DFT results

Crystal; System; Functional; Result
aqueous [Ga(C2H3N3)(H2O)5]³⁺ ion; "octahedral, singlet, ligand bound by 1 ring N, protonated at ring N; ligand, in any protonation state: 1,2,3-triazole"; B3LYP-D4/C-PCM with no outer waters; "bond length from Ga to the ligand's ring N 2.016 Å; shortest bond length from Ga to water 2.001 Å; longest bond length from Ga to water 2.018 Å"
aqueous-phase [Ga(C3H4N2)(OH)(H2O)4]2+; "octahedral, singlet, ligand bound by 1 ring N, protonated at ring N; ligand, in any protonation state: pyrazole"; B3LYP-D4/C-PCM with no outer waters; "bond length from Ga to the ligand's ring N 2.018 Å; bond length from Ga to hydroxide 1.863 Å; shortest bond length from Ga to water 2.057 Å; longest bond length from Ga to water 2.066 Å"